{"compound": "HZO (HfZrO4)", "space_group": "#7", "system": "(Si_Hf–O_i) defect complex, ferroelectric orthorhombic phase with alternating (001) planes of Hf and Zr, q = +1, S = 1/2, near-C1 symmetry", "method": "DD-PBE0 on HSE06 geometries", "remark": "this charge is never the stable one", "net spin on all the Hf atoms [electrons]": 0.01, "net spin on all the O atoms [electrons]": 1.00, "net spin on all the Si atoms [electrons]": -0.01, "net spin on all the Zr atoms [electrons]": 0.00}
{"compound": "silicon (Si)", "system": "(Ge_Si–Se_Si) defect complex, charge +1, spin 1/2, about C3v symmetry, nucleus: Si with 4 Si at 2.35 to 2.36 Å, 9.96 Å from the atom with the most spin, mean of 3 alike", "method": "PBEsol on HSE06 geometries", "remark": "probably depends on the cell's size; the isotropic part lacks core polarization", "isotropic ²⁹Si hyperfine coupling a [MHz]": -13.7, "axial ²⁹Si hyperfine coupling b (A∥ = a + 2b) [MHz]": -0.35}